Computed values

WMoS2Se2, sheet, +1.6% biaxial strain in its plane by HSE06 → calculated energy band gap 2.06 eV